Simulation summary

Formula; Symmetry; Case; Method; Remark; Result
La- and H-doped o-HfO2 (Pca2₁), La on 3.12% of cation sites and H on 1.56% of anion sites; -; zero external stress, single Hf31LaO63H SQS cell, concerted ferroelectric switching by O migration across the cation layers via Pbcm; HSE06 on r²SCAN+rVV10 geometries; not checked against measurements; switching barrier 193.9 meV per formula unit
amorphous indium gallium zinc oxide with an atomic ratio of In:Ga:Zn = 2:3:1; -; In atom (bonded to 5 O at 2.07 to 2.18 Å), quenched structure 7, no defects; HSE06 on r²SCAN geometries; "such values missed their lab check, which had only other elements; a learned potential made the glass"; quadrupole coupling C_Q of ¹¹⁵In -137 MHz
amorphous indium zinc oxide with an atomic In:Zn ratio of 1:5; -; O atom (neighbours Zn at 1.96 Å (which has 4 O), Zn at 2.03 Å (4 O), Zn at 2.03 Å (4 O), In at 2.16 Å (5 O)), defect-free melt-quenched model 6, after rearrangement to a lower-energy configuration, 1 eV broadening, energies calibrated against the measured peak of ZnO; LAK with a full core hole on r²SCAN geometries; "such values missed their lab check; a learned potential made the glass"; "onset of the O K-edge absorption (where the cross-section reaches 0.25 Mb) 531.81 eV; centroid of the O K-edge absorption (over 528 to 548 eV) 538.67 eV; peak energy of the O K-edge absorption (1st of 4 peaks) 533.8 eV; peak energy of the O K-edge absorption (2nd of 4 peaks) 536.5 eV; peak energy of the O K-edge absorption (3rd of 4 peaks) 539.0 eV; peak energy of the O K-edge absorption (4th of 4 peaks) 543.3 eV"
rutile tin dioxide; -; Ir-for-Sn substitution, charge +2, spin 1/2, about D2h symmetry, nucleus: Sn with 6 O at 2.04 to 2.16 Å, 3.75 Å from the atom with the most spin, mean of 4 alike; HSE06; the isotropic part lacks core polarization; "isotropic ¹¹⁹Sn hyperfine coupling a 19.6 MHz; axial ¹¹⁹Sn hyperfine coupling b (A∥ = a + 2b) 0.65 MHz"
uncovered (111) face of palladium; -; "C atom (in C5O5W; bonded to O and W, and to Pd of the surface; one of 3 alike) of reacted W(CO)6 (split into C5O5W (on Pd) and CO (on Pd)), θ = 0.95 nm⁻²"; RPBE ΔSCF on r²SCAN+rVV10 geometries; "its lab check passed, but had no case like this; other products may be lower"; core-level C 1s binding energy (from the Fermi level, calibrated to one measured line) 285.35 eV
low-cristobalite SiO2(101) (single-silanol coverage: 4.9 nm⁻²); -; "band of the antisymmetric Si-Cl stretch of Cl bonded to Si (mixed with the skeletal bend at Si bonded to three Cl and O; 3 modes per cell) at the reacting site after the step Hf-O-H* + SiCl4 → Hf-O-SiCl3* + HCl (earlier: HfCl4 binds at O-H and loses Cl as HCl, then H2O replaces the grafted group's Cl with OH, releasing HCl (three times)), cell area 1.6 nm²"; PBEsol; "another conformer than in r2SCAN+rVV10; the product may have lower forms"; mean length of the stretching bonds 2.034 Å
dititanium nitride; P4_2/mnm, tetragonal; P at a vacancy trap on the Ti sublattice; r²SCAN+rVV10 on rescaled r²SCAN geometries; "not checked against measurements; the lowest interstitial has a host atom off its site, which may take a high barrier to reach; in the undisturbed crystal it would dissolve less, bind to vacancies more strongly and perhaps move faster"; "log10 of the vacancies per host atom needed to trap half of the P (100 °C) -20.0; log10 of the vacancies per host atom needed to trap half of the P (400 °C) -11.3; log10 of the vacancies per host atom needed to trap half of the P (800 °C) -7.3"
scandium nitride; Fm-3m, cubic; under uniaxial tension along [100], all other stress components relaxed; RPBE; -; "true tensile stress (at 1% tensile strain) 2.88 GPa; true tensile stress (at 2.5% tensile strain) 6.58 GPa"